Calculations on monoclinic Ca2MnOsO6 (P21/c, monoclinic) with DFT-r2SCAN yield a maximum on-site magnetic moment of 3.13 μ_B, a saturation magnetisation μ_0M_s of 0.00 T and an energy gain of the FM state over the most stable alternative spin configuration of -80 meV per magnetic atom.